Calculated properties

Ge at the coincidence interface of Rh(111) with Ti-terminated TiN(111) (one solute atom per 1.00 nm², matched at 16:13 surface cells, rotated by 13.9°, TiN strained by -0.4% and -0.4%) was studied in PBEsol (remark: not checked against measurements; an idealized interface, with no sites tried inside the TiN), where its E_seg,min (from a bulk Rh substitutional site, negative if bound) equals -0.11 eV.
Within r²SCAN, Mo at the Rh(111)/N-terminated wurtzite AlN(000-1) coincidence interface (substituting on the most open Rh site, one solute atom per 0.75 nm², matched at 4:3 surface cells, rotated by 30°, AlN strained by -0.1% and -0.1%) (remark: not checked against measurements; an idealized interface, with no sites tried inside the AlN) is found to have an energy change on moving the solute from a substitutional site in bulk Rh to the segregation site of -0.12 eV.
Ag segregated at the Σ3 (111)[1-10] symmetric tilt grain boundary in fcc Rh (one solute atom per 0.75 nm²) was studied in r²SCAN (remark: this method missed its lab check), where its E_seg,min (from a bulk Rh substitutional site, negative if bound) equals -0.09 eV.
Pt at the coincidence interface of Rh(111) with Al-terminated α-Al2O3(0001) (one solute atom per 0.75 nm², matched at 3:1 surface cells, rotated by 30°, Al2O3 strained by -2.2% and -2.2%) was studied in RPBE (remark: not checked against measurements; an idealized interface, with no sites tried inside the Al2O3; the cell's two interfaces act on each other across the thin layer), where its E_seg,min (from a bulk Rh substitutional site, negative if bound) equals -0.02 eV.
tungsten at the coincidence-lattice interface of rhodium (111) with the nitrogen-terminated (0001) face of WC-type TaN (substituting on the most open Rh site, one solute atom per 1.00 nm², matched at 16:13 surface cells, rotated by 13.9°, TaN strained by 1.5% and 1.5%) was studied in r²SCAN (remark: not checked against measurements; an idealized interface, with no sites tried inside the TaN), where its energy change on moving the solute from a substitutional site in bulk Rh to the segregation site equals -0.15 eV.
interfacial P in the Rh(111)/two-layer graphene coincidence supercell (substituting on the most compressed Rh site, one solute atom per 0.81 nm², matched at 13:16 surface cells, rotated by 13.9°, graphene strained by -1.6% and -1.6%) was studied in r²SCAN+rVV10 (remark: not checked against measurements; an idealized interface, with no sites tried inside the graphene), where its energy change on moving the solute from a substitutional site in bulk Rh to the segregation site equals -0.21 eV.